Compound & Theory & Minimum adsorbate–surface O–Ru distance [Å] & Minimum adsorbate–surface C–Ru distance [Å] & Intra-adsorbate O–C bond length [Å] & Largest C-C bond length inside the adsorbate [Å] \\
\hline
CCHCH2CH(O)CHCH ring adsorbed on Ru(10-15) & rev-vdW-DF2 & 2.02 & 2.03 & 1.45 & 1.53 \\